{"formula": "Sc at the Σ17 (410) symmetric tilt grain boundary about [001] in fcc Cu", "case": "1.26 solutes per nm² of boundary", "xc": "RPBE", "remark": "the same calculation in r2SCAN missed its lab check", "segregation energy at the most stable site, relative to the most stable site in bulk Cu (negative = bound) [eV]": -1.27}